## NbW2MoS8 (space group Pmm2), -2% biaxial strain in the (010) plane
PBE+D3(BJ) results
calculated band gap: 0.00 eV

## Si5GeN8 (space group Pm)
RPBE results
calculated band gap: 4.08 eV

## antifluorite lithium telluride
GW (G₀W₀@PBE) results
calculated band gap: 3.73 eV

## In2Al2GaSb5 (space group C2)
HSE06@PBE results
calculated band gap: 1.15 eV

## zinc telluride (ZnTe), +2% biaxial strain in the (111) plane, other dimensions held
LDA results
calculated band gap: 1.06 eV
experiment: unstrained ZnTe (sphalerite, F-43m): band gap = 2.25 eV (at Γ)

## 6H-silicon carbide (space group P6_3mc)
HSE06 results
calculated band gap: 2.93 eV
experiment: band gap = 3.0 eV (6H, 298 K)

## NbMo2CN2 (space group P3m1), +3% shear strain between [0001] and [11-20]
PBE results
calculated band gap: 0.00 eV

## cubic strontium titanate (space group Pm-3m), -4.5% biaxial strain in the (001) plane, other dimensions held
HSE06 results
calculated band gap: 3.32 eV
experiment: unstrained SrTiO3 (perovskite, Pm-3m): band gap = 3.3 eV

## Cd2AsCl (space group P3m1), +1.2% biaxial strain in the (0001) plane
B3PW91 results
remark: doubtful: the run may have ended in a false, metastable or unconverged electronic or spin state
calculated band gap: 0.47 eV

## Ga2SeS, sheet, -1% uniaxial strain along a shortest lattice vector
PBE results
calculated band gap: 2.09 eV

## ScIn2GaO6 (space group R3), -3.6% biaxial strain in the (0001) plane, other dimensions held
AM05 results
calculated band gap: 2.63 eV

## MnP-type palladium monogermanide (space group Pnma), +2.4% shear strain between [100] and [001]
PBE results
calculated band gap: 0.00 eV

## Ga2AlB3As6 (space group Amm2)
PBE+D3(BJ) results
calculated band gap: 0.00 eV

## Y2ScInN4 (space group R3m)
PBE results
calculated band gap: 0.82 eV

## W2MoReSe8 (space group Pm), +2.4% uniaxial strain along [100]
PBE+D3(BJ) results
calculated band gap: 0.00 eV

## TiAsCl (space group P3m1), -1% biaxial strain in the (0001) plane
GW (G₀W₀@PBEsol) results
calculated band gap: 0.56 eV